Calculated properties

crystal  space group  system  functional  result
Sr5Ag3  Fmmm  Ba substituting for Sr (4-fold site), 1 in 20  optB88-vdW  density of states within about 0.4 eV of the Fermi energy 0.694 states/eV per atom
GaAl2PSb2  Imm2  -  MS1  calculated direct band gap 0.995 eV
InBNP  Cm  -  OFR2  density of states within about 0.2 eV of the Fermi energy 0.237 states/eV per atom
ordered In0.5Ga1.5NAs  R3m  -  EV93  calculated bandgap 0.0 eV
SnSi5C4Ge2  Pm  neutral Si vacancy (site 2 of 5), 24-atom cell, from the pure elements  r2SCAN+SOC  ΔEf -0.1 eV
TaCoNi2  -  thin (100)-oriented layer, t ≈ 7 Å, outermost Co atoms replaced with Mn  DFT (PBEsol)  mean nearest-neighbour distance 2.451 Å; vertical distance between the top and bottom atoms 5.723 Å; substituent–host NN distance in the slab 2.519 Å
CoPtNiAl  R3m  -  DFT (PBEsol)  longitudinal wave speed cL in a polycrystal 5.275 km/s; aggregate shear-wave velocity VS 2.762 km/s; θD from the mean sound velocity 395.4 K
Hf3S4Se2  P31m  free-standing 2D crystal, number of layers: 4  HSE06+D3  mean nearest-neighbour distance 2.559 Å; vertical distance between the top and bottom atoms 21.26 Å; mean interlayer spacing ⟨d⟩ 6.082 Å
Sc3GeS2  P-3m1  (11-20) surface, 7.4 Å thick film  r2SCAN meta-GGA  calculated bandgap 0.0 eV
ordered Hg0.25Zn0.75Se0.25Te0.75  P3m1  tellurium-site iodine (next to 1 Hg and 3 Zn), 1 out of 12  HSE06 hybrid DFT  calculated widest band gap in the vicinity of the Fermi level 0.713 eV; calculated highest occupied to lowest unoccupied eigenvalue gap 0.000 eV
Ba3Au3In6SiGe2  Fmm2  -  WC  density of states within about 0.4 eV of the Fermi energy 0.356 states/eV per atom
PdTeSe  P21/m  neutral selenium vacancy, 48-site supercell  optB88-vdW  density of states within about 0.4 eV of the Fermi energy 0.435 states/eV per atom
Li3Tl  Fm-3m  neutral lithium vacancy (next to 4 Li and 4 Tl), 32-site supercell  vdW-DF  density of states within about 0.4 eV of the Fermi energy 0.398 states/eV per atom
Sr3PbTe4  P4/mmm  (110) surface, 13.1 Å thick film  HSE06 hybrid DFT  mean nearest-neighbour distance 3.229 Å; film thickness (nucleus to nucleus) 10.17 Å; minimum atomic pair distance r_min 3.018 Å
Pt2AuZn7  P3m1  Ni substituting for Pt (8-fold site), 1 in 6  DFT-LDA  density of states within about 0.4 eV of the Fermi energy 0.310 states/eV per atom
Ta2CN  P-6m2  (11-20) surface, 5.9 Å film  DFT (PBEsol)  density of states within about 0.2 eV of the Fermi energy 0.632 states/eV per atom